- ZrMgSe2 (space group P63/mmc): vdW-DF2 mean atomic volume 22.4 Å³ per atom
- Pb2AgAu2Pd3 (space group Amm2): r2SCAN mean atomic volume 18.6 Å³ per atom
- Ag3AsO4 (space group P-43n), under 6 GPa pressure: PBEsol density of states N(E) averaged over approximately E_F ± 0.4 eV 0.306 states/eV per atom
- AlGa2In2Sb5 (space group C2221): SCAN0 calculated minimum direct band gap 1.179 eV
- PtBa4 (space group Pm-3m): HISS density of states N(E) averaged over approximately E_F ± 0.2 eV 0.747 states/eV per atom
- PdNb2S6 (space group C2/m): mTASK density of states N(E) averaged over approximately E_F ± 0.2 eV 0.084 states/eV per atom
- AlNa2F5 (space group Immm): r2SCAN calculated minimum direct band gap 7.428 eV
- Zn6S3Se2Te (space group R3m): PBEsol+D3(BJ) (remark: doubtful: it includes the strain energy of another functional's geometry) heat of formation -0.61 eV/atom
- GaBa2O3Br (space group P4/nmm): LDA electron effective mass 0.33 m0
- Mo2VSe2Te4 (space group P3m1), using the HfMo2Se2Te4 cell parameters: HISS largest local magnetic moment (spin contribution) 1.780 μB
- NiCo3Fe3 (space group I4mm), +1.2% (110) biaxial strain: HSE06 magnetization M 2.18 μB/atom
- Al4BPAs4 (space group Imm2): r2SCAN heat of formation -0.41 eV/atom